Formula, Space group, Method, Vibrational free energy (50 K) [meV/atom], Vibrational free energy (100 K) [meV/atom], Vibrational free energy (200 K) [meV/atom], Vibrational free energy (298 K) [meV/atom], Vibrational free energy (600 K) [meV/atom], Vibrational free energy (1000 K) [meV/atom]
ReNCl4, I4, r2SCAN+rVV10, 46, 42, 24, -3, -128, -349
Na4Mn2O5, Fddd, r2SCAN+U, 59, 58, 50, 34, -54, -226
Gd2TeS2, P-3m1, r2SCAN+rVV10, 28, 23, 1, -33, -178, -430
BaZnO2, Cmcm, r2SCAN meta-GGA, 45, 42, 28, 3, -111, -320
Sm2Sn2O7, Fd-3m, r2SCAN meta-GGA, 63, 61, 51, 34, -56, -232
MnO2, P4_2/m, r2SCAN+U, 83, 83, 78, 68, 3, -136
WSb2O6, P2_1, r2SCAN meta-GGA, 64, 62, 51, 32, -63, -244
Sr2P2S6, P2_1/c, r2SCAN meta-GGA, 45, 42, 25, 0.0, -119, -333
MnInCrS4, Imma, r2SCAN meta-GGA, 40, 38, 23, -1, -116, -328
Si, C2/m, r2SCAN meta-GGA, 61, 60, 52, 36, -51, -222
CaAl6(SO4)4(OH)12, R-3m, r2SCAN+rVV10, 149, 148, 144, 134, 79, -39
Ca4P2Te, I-42d, r2SCAN+rVV10, 31, 28, 10, -19, -150, -383
Ca3V2Si3O12, P-1, r2SCAN+U, 83, 82, 77, 65, -4, -149
Li2CdI4, I-4, r2SCAN+rVV10, 22, 13, -18, -60, -233, -521
Tl2BeF4, Pnma, r2SCAN meta-GGA, 45, 38, 13, -22, -166, -414
Pb3TiO5, P2_1, r2SCAN meta-GGA, 49, 45, 27, 0.0, -122, -339
Sr2GaSbSe5, Cmc2_1, r2SCAN+rVV10, 22, 16, -9, -46, -204, -472
Rb2Hg2PdBr8, C2/m, r2SCAN+rVV10, 15, 5, -30, -77, -266, -575
PdSnF6, R-3, r2SCAN meta-GGA, 50, 48, 34, 12, -96, -296
BaSrGaGeN, P2_1/m, r2SCAN+rVV10, 32, 27, 6, -26, -166, -411
SrO2, C2/c, r2SCAN meta-GGA, 54, 52, 39, 18, -86, -281
Co4MnSe8, F-43m, r2SCAN meta-GGA, 33, 30, 12, -16, -144, -374
RhSbS3, Pnma, r2SCAN meta-GGA, 41, 38, 24, -1, -117, -329
Ni3Sn-type LaAl3, P63/mmc, r2SCAN meta-GGA, 37, 35, 20, -5, -124, -341
CoTiTeO6, P-31c, r2SCAN+U, 73, 72, 65, 51, -27, -185
K2AgCaBr5, Cmc2_1, r2SCAN+rVV10, 17, 8, -24, -67, -245, -541
CuZnCoF6, C2/c, r2SCAN+U, 49, 47, 35, 14, -89, -283
Ba3CaIr2O9, P-3m1, r2SCAN meta-GGA, 55, 52, 40, 18, -85, -278
MgCN2, I-42d, r2SCAN meta-GGA, 110, 109, 101, 87, 14, -132
xenotime-type HoAsO4, -, r2SCAN meta-GGA, 73, 71, 62, 45, -41, -209
PrZr2F11, Ibam, r2SCAN meta-GGA, 50, 48, 35, 13, -93, -291
SrCaF4, P4/mmm, r2SCAN meta-GGA, 43, 42, 30, 8, -99, -299